Computed values

We ran HSE06 on a neutral N vacancy in Sr2PtAuN in P4/mmm (30-atom cell, from the pure elements) (remark: doubtful: it includes the strain energy of another functional's geometry) and found that its defect formation energy is 1.30 eV.